Computed values

Crystal  Case  Theory  Remark  Local spin population from Voronoi analysis [electrons]  Site-projected net spin of s character (PAW sphere) [electrons]  p-orbital spin population in the atom's PAW sphere [electrons]  d-projected spin magnetization within the atom's PAW sphere [electrons]
silicon  Sn–Ga complex (Sn_Si–Ga_Si), charge 0, spin 1/2, about C3v symmetry, nucleus: Si with 4 Si at 2.35 to 2.36 Å, 5.97 Å from the atom with the most spin, mean of 3 alike  hybrid DFT (HSE06)  probably depends on the cell's size  0.030  0.001  0.013  0.001